First-principles data

## HfTiMoCo [F-43m], (110) surface, 8.8 Å film
DFT-PBEsol results
electron work function: 4.38 eV

## trigonal NiSb2Sn [No. 156], (11-20) facet, 4.1 Å film
DFT-r2SCAN results
electron work function: 4.66 eV

## rhombohedral Al4CoNi2 [No. 166], (0001) facet, 6.5 Å film
r²SCAN+rVV10 results
electron work function: 4.63 eV

## orthorhombic AsBa4Se2 [No. 63], (010) facet, 15.1 Å film
DFT-r2SCAN results
electron work function: 2.38 eV

## MnBiO4 [Cmmm], (010) surface, 10.1 Å film
r²SCAN+rVV10 results
electron work function: 6.14 eV

## orthorhombic MgZr3 [No. 59], (001) facet, 11.0 Å film
r²SCAN+SOC results
electron work function: 3.56 eV

## monoclinic FeMn2 [No. 12], (100) facet, 8.6 Å film
DFT-PBEsol results
remark: doubtful
electron work function: 4.40 eV

## NbW4Mo [C2/m], (100) surface, 3.9 Å film
r²SCAN+SOC results
electron work function: 4.34 eV